First-principles data

| Compound | Space group | System | Method | Remark | Result |
|---|---|---|---|---|---|
| monoclinic VBrCl | Cm | neutral bromine monovacancy, 36 atoms per supercell, pure elements as reference | r2SCAN+D3(BJ) | doubtful: it includes the strain energy of another functional's geometry | formation energy 3.97 eV |
| hexagonal RuMoP (101̄0) surface | P6̄2m | 5.2 Å slab | r2SCAN+rVV10 | - | WF 4.22 eV |
| rhombohedral Al₃GaZn₂O₈ | R3̄m | neutral zinc-on-aluminum antisite, 28 atoms per supercell, pure elements as reference | revPBE+D3(BJ) | - | formation energy 5.85 eV |
| tetragonal sodium tetrahydridoborate (001) surface | P4₂/nmc | 8.7 Å slab | LDA | doubtful: it includes the strain energy of another functional's geometry | specific surface energy 0.30 J/m2 |